First-principles data

Calculations on the reaction Si-C + NH3 → Si-NH2 + H-C of one molecule with one Si-C bond in amorphous SiOCN (hydrogen content 11 at.%, cell composition Si40O40N18C10H14) (activated complex formed at one 1.84 Å bond taken as typical, where the attacked silicon bonds to 1 O and 3 C and the departing carbon to 2 H and 2 Si, making angles of 105°, 109° and 114° with the bond) with r2SCAN+rVV10 (remark: the glass is a bond-switching model) yield a Bader effective charge of the Si being attacked of 2.81 e, an atoms-in-molecules (AIM) net charge of the leaving carbon of -1.27 e, a Bader charge of the nitrogen from the molecule of -1.50 e and a QTAIM charge of the transferred H atom of 0.44 e.
With r2SCAN+rVV10, we obtain for the reaction Si-H + H2O → Si-OH + H2 of one molecule with one Si-H bond in silicon-rich amorphous SiN:H network in which H makes up 13% of the atoms (Si52N56H16 cell) (at one 1.49 Å bond picked for a low transition state, with the attacked Si bonded to 1 H, 2 N and 1 Si, and the leaving H to 1 Si, with the molecule beside it, before it reacts) (remark: the glass is a bond-switching model) a Bader effective charge of the Si being attacked of 2.55 e, an atoms-in-molecules (AIM) net charge of the leaving hydrogen of -0.68 e, a Bader charge of the oxygen from the molecule of -1.36 e and a QTAIM charge of the transferred H atom of 0.66 e.
Calculations on the reaction Si-C + H2O → Si-OH + H-C of one molecule with one Si-C bond in amorphous SiBCN (hydrogen content 8 at.%, cell composition Si28B24N54C8H10) (at one 1.82 Å bond picked for a low transition state, with the attacked Si bonded to 3 N and 1 C, and the leaving C to 1 B and 2 Si at angles of 106° and 133° to the bond, in the product) with r2SCAN+rVV10 (remark: the glass is a bond-switching model; other bonds change too; the attacked bond doesn't fully break) yield a Bader effective charge of the Si being attacked of 3.08 e, an atoms-in-molecules (AIM) net charge of the leaving carbon of -2.06 e, a Bader charge of the oxygen from the molecule of -1.40 e and a QTAIM charge of the transferred H atom of 0.07 e.
With r2SCAN+rVV10, we obtain for the reaction Si-Si + NH3 → Si-NH2 + H-Si of one molecule with one Si-Si bond in non-crystalline SiOₓ of composition x = 1.5 (Si44O66 cell) (at one 2.34 Å bond picked as typical, with the attacked Si bonded to 2 O and 2 Si, and the leaving Si to 4 Si at angles of 96°, 97° and 104° to the bond, before the molecule comes) (remark: the glass is a bond-switching model) a Bader effective charge of the Si being attacked of 1.58 e and an atoms-in-molecules (AIM) net charge of the leaving silicon of 0.24 e.
With r2SCAN+rVV10, we obtain for the reaction Si-CH3 + NH3 → Si-NH2 + CH4 of one molecule with one Si-CH3 bond in amorphous SiC:H dielectric whose H atomic fraction is 42% (represented by Si40C44H60) (at one 1.89 Å bond picked as typical, with the attacked Si bonded to 4 C, and the leaving C to 3 H and 1 Si at angles of 111°, 111° and 112° to the bond, at the transition state) (remark: the glass is a bond-switching model) a Bader effective charge of the Si being attacked of 2.66 e, an atoms-in-molecules (AIM) net charge of the leaving carbon of -0.40 e, a Bader charge of the nitrogen from the molecule of -1.45 e and a QTAIM charge of the transferred H atom of 0.51 e.
Calculations on the reaction Si-Si + HF → Si-F + H-Si of one molecule with one Si-Si bond in non-crystalline SiOₓ of composition x = 1.75 (Si40O70 cell) (at one 2.38 Å bond picked as typical, with the attacked Si bonded to 3 O and 1 Si, and the leaving Si to 3 O and 1 Si at angles of 109°, 110° and 117° to the bond, before the molecule comes) with r2SCAN+rVV10 (remark: the glass is a bond-switching model) yield a Bader effective charge of the Si being attacked of 2.52 e and an atoms-in-molecules (AIM) net charge of the leaving silicon of 2.40 e.
With r2SCAN+rVV10, we obtain for the reaction Si-O + H2O → Si-OH + H-O of one molecule with one Si-O bond in amorphous-phase MgSiO3 (at one 1.71 Å bond picked for a low product, with the attacked Si bonded to 4 O, and the leaving O to 2 Si and 1 Mg at angles of 112° and 112° to the bond, at the transition state) (remark: a learned potential made the glass; other bonds change too) a Bader effective charge of the Si being attacked of 3.22 e, an atoms-in-molecules (AIM) net charge of the leaving oxygen of -1.56 e, a Bader charge of the oxygen from the molecule of -1.41 e and a QTAIM charge of the transferred H atom of 0.66 e.
Calculations on the reaction Si-H + H2O → Si-OH + H2 of one molecule with one Si-H bond in a-SiN:H ([H] = 20 at.%, cell composition Si44N62H26) (at one 1.47 Å bond picked as typical, with the attacked Si bonded to 1 H and 3 N, and the leaving H to 1 Si, with the molecule beside it, before it reacts) with r2SCAN+rVV10 (remark: the glass is a bond-switching model) yield a Bader effective charge of the Si being attacked of 2.98 e, an atoms-in-molecules (AIM) net charge of the leaving hydrogen of -0.65 e, a Bader charge of the oxygen from the molecule of -1.30 e and a QTAIM charge of the transferred H atom of 0.62 e.
Calculations on the reaction Si-H + H2S → Si-SH + H2 of one molecule with one Si-H bond in a-SiCN:H with 39 at.% H (modeled as Si36N22C28H54) (at one 1.49 Å bond picked as typical, with the attacked Si bonded to H at 1.49, N at 1.73, N at 1.78 and C at 1.95 Å, and the leaving H to 1 Si, in the product) with r2SCAN+rVV10 (remark: the glass is a bond-switching model) yield a Bader effective charge of the Si being attacked of 2.87 e and a Bader charge of the sulfur from the molecule of -0.71 e.
Calculations on the reaction Si-O + HBr → Si-Br + H-O of one molecule with one Si-O bond in amorphous-phase SiO2 (saddle-point geometry for one typical bond, originally r(Si–O) = 1.6 Å, θ(Si–O–Si) = 165°, CN(attacked Si) = 4 O, CN(leaving O) = 2 Si) with r2SCAN+rVV10 (remark: a learned potential made the glass; the attacked bond doesn't fully break) yield a Bader effective charge of the Si being attacked of 3.17 e, an atoms-in-molecules (AIM) net charge of the leaving oxygen of -1.52 e, a Bader charge of the bromine from the molecule of -0.70 e and a QTAIM charge of the transferred H atom of 0.68 e.
Calculations on the reaction Si-C + HF → Si-F + H-C of one molecule with one Si-C bond in a-SiOC (9 at.% C, H-free, Si42C10O64 supercell) (at one 1.98 Å bond picked for a low product, with the attacked Si bonded to 3 O and 1 C, and the leaving C to 4 Si at angles of 108°, 108° and 120° to the bond, in the product) with r2SCAN+rVV10 (remark: the glass is a bond-switching model) yield a Bader effective charge of the Si being attacked of 3.26 e, an atoms-in-molecules (AIM) net charge of the leaving carbon of -2.16 e, a Bader charge of the fluorine from the molecule of -0.87 e and a QTAIM charge of the transferred H atom of 0.07 e.
With r2SCAN+rVV10, we obtain for the reaction Si-OH + HF → Si-F + H2O of one molecule with one Si-OH bond in amorphous SiO2 with one OH group per six Si atoms (Si36O75H6 model) (at one 1.61 Å bond picked as typical, with the attacked Si bonded to 4 O, and the leaving O to 1 H and 1 Si at an angle of 119° to the bond, in the product) (remark: the glass is a bond-switching model) a Bader effective charge of the Si being attacked of 3.27 e and a Bader charge of the fluorine from the molecule of -0.84 e.